compound & case & functional & remark & result \\
\hline
gas-phase reaction Ru(EtCp)(dmpd) + H2O → Ru(dmpd)(OH) + EtCpH & dmpd: 2,4-dimethylpentadienyl & CCSD(T)//PBE0-D3(BJ) & not checked against measurements; the saddle lies below the separated products; the barrier from the reactants' complex may be much higher & one-step activation enthalpy at 298 K relative to the separated reactants 182.8 kJ/mol \\
gas-phase reaction Al(CH3)BrCl → AlBr + CH3Cl & - & ωB97M-V//PBE0-D3(BJ) & this method missed its lab check on main-group barriers; the program warned about an electronic state & activation enthalpy at 298 K (one step) 429.2 kJ/mol \\